Computed values

1. Y5CN4 [R-3m, rhombohedral]: r²SCAN bulk modulus 160 GPa
2. TaPt2 [Immm], neutral Ta vacancy, 27-atom cell, Ta-rich: TM (remark: doubtful: it includes the strain energy of another functional's geometry) formation energy E_f 4.07 eV
3. CaLaAgSi3 [Fmmm, orthorhombic], Ge_Si (site 1 of 2), 1 in 12: r²SCAN DOS within ~0.4 eV of EF 0.349 states/eV per atom
4. Mg4AlTaO8 [F-43m, cubic]: HSE06 calculated maximum gap around the Fermi energy 6.127 eV, calculated E_LUMO − E_HOMO 6.127 eV
5. TaNi9Sb2 [P4/mmm, tetragonal], Nb_Ta, 1 in 4: r2SCAN+SOC DOS within ~0.4 eV of EF 0.646 states/eV per atom
6. Sr2Au3Zn4Sn [P-4m2, tetragonal]: TM DOS within ~0.4 eV of EF 0.432 states/eV per atom
7. Al2B4N5P [R3, rhombohedral], sheet, 1 layer: HSE06+D3 (remark: doubtful) electron affinity (EA) 3.18 eV
8. La5Ir2O12 [C2/m, monoclinic], Ru_Ir, 1 in 4: r²SCAN (remark: doubtful: the cells may be in different spin or electronic states, so their differences needn't come from the stated change) substitution energy -1.37 eV
9. NiAs-type titanium monoselenide, Mo_Ti, 1 in 18: r²SCAN substitution energy 2.22 eV
10. ScRu2Bi [Fm-3m], (110) surface, 9.1 Å film: mBEEF work function 4.07 eV
11. Fe5NiAl6 (010) [Cmmm, orthorhombic], 18.1 Å film: PBEsol (remark: doubtful) net spin moment 0.35 μB/atom
12. ScTiPd6 [P4/mmm, tetragonal], V_Pd (q = 0) (next to 8 Pd and 4 Ti), 32-atom cell: r²SCAN average outward displacement of the defect's nearest neighbors -0.054 Å, maximum host-atom displacement Δr_max 0.083 Å
13. TiNb2Co4Ag [C2/m, monoclinic]: PBEsol net spin moment 0.29 μB/atom
14. V2ZnN (10-10) [P63/mmc, hexagonal], 5.0 Å film: PET-MAD-S 1.6 (machine-learned potential) surface energy σ 2.28 J m-2
15. Ba3MgGe2 [Ibam, orthorhombic]: HSE06 heat of formation -0.52 eV/atom
16. Sr3CaIrO6 [R-3c, rhombohedral], F_O, 1 in 24: r2SCAN+D3(BJ)-ATM (remark: doubtful: the cells may differ in a second way, such as a distortion that only some of them made, so their differences needn't come from the stated change) substitution energy -1.30 eV